Within ωB97X-D3(BJ), gaseous SnMe3(SMe)⁻ (doublet, anion of: (methanethiolato)trimethyltin) (remark: the ion is at best metastable) is found to have a maximum Hirshfeld spin on an individual methyl ligand of 0.20 and a Hirshfeld spin population on the methanethiolato ligand of 0.28. gaseous AlMe3(C2H4)⁺ (doublet, cation of: (ethylene)trimethylaluminium) was studied in ωB97X-D3(BJ), where its maximum Hirshfeld spin on an individual methyl ligand equals 0.75 and its Hirshfeld spin population on the ethylene ligand equals 0.01. Within ωB97X-D3(BJ), gaseous GaMe2(OAc)⁺ (doublet, cation of: (acetato)dimethylgallium) is found to have a maximum Hirshfeld spin on an individual methyl ligand of 0.71 and a Hirshfeld spin population on the acetato ligand of 0.03. gaseous SiMe2F2⁺ (doublet, cation of: difluorodimethylsilane) was studied in ωB97X-D3(BJ), where its maximum Hirshfeld spin on an individual methyl ligand equals 0.64 and its Hirshfeld spin population on each F atom equals 0.03. Within ωB97X-D3(BJ), gaseous InMe2(OH)⁺ (doublet, cation of: hydroxodimethylindium) is found to have a maximum Hirshfeld spin on an individual methyl ligand of 0.76 and a Hirshfeld Nα − Nβ for the hydroxo ligand of 0.01. gaseous InMe3(OMe2)⁺ (doublet, cation of: (dimethyl ether)trimethylindium) was studied in ωB97X-D3(BJ), where its maximum Hirshfeld spin on an individual methyl ligand equals 0.80 and its Hirshfeld spin population on the dimethyl ether ligand equals 0.01. gaseous BMe3(OH2)⁺ (doublet, cation of: aquatrimethylboron) was studied in ωB97X-D3(BJ), where its maximum Hirshfeld spin on an individual methyl ligand equals 0.67 and its Hirshfeld spin population on the aqua ligand equals 0.03. Within ωB97X-D3(BJ), gaseous SnMe3(OMe)⁻ (doublet, anion of: methoxotrimethyltin) (remark: the ion is at best metastable) is found to have a maximum Hirshfeld spin on an individual methyl ligand of 0.22 and a sum of Hirshfeld atomic spin populations over the methoxo ligand of 0.19. gaseous InMe2Cl⁺ (doublet, cation of: chlorodimethylindium) was studied in ωB97X-D3(BJ), where its maximum Hirshfeld spin on an individual methyl ligand equals 0.74 and its Hirshfeld ρs(Cl) equals 0.05. Within ωB97X-D3(BJ), gaseous GeMe3(OAc)⁺ (doublet, cation of: (acetato)trimethylgermane) is found to have a maximum Hirshfeld spin on an individual methyl ligand of 0.77 and a Hirshfeld spin population on the acetato ligand of 0.04. gaseous GaMe3(CO)⁺ (doublet, cation of: carbonyltrimethylgallium) was studied in ωB97X-D3(BJ), where its maximum Hirshfeld spin on an individual methyl ligand equals 0.74 and its sum of Hirshfeld spin populations on C and O of the carbonyl ligand equals 0.01. gaseous SnMe3(NSi2H6)⁻ (doublet, anion of: (disilylamido)trimethyltin) was studied in ωB97X-D3(BJ) (remark: the ion is at best metastable), where its maximum Hirshfeld spin on an individual methyl ligand equals 0.22 and its Hirshfeld spin population on the disilylamido ligand equals 0.23.